DFT results

crystal  symmetry  theory  result
GaIn$_3$Se$_3$Te  No. 156  PBE+D3(BJ)  computed widest band gap in the vicinity of the Fermi level 0.271 eV; computed gap between the highest occupied and lowest unoccupied levels 0.271 eV
Al$_3$As$_2$Ga$_4$InSb$_6$  No. 6  PBEsol  mean As–neighbor distance (4 nearest neighbors) 2.521 Å; mean Sb–neighbor distance (4 nearest neighbors) 2.664 Å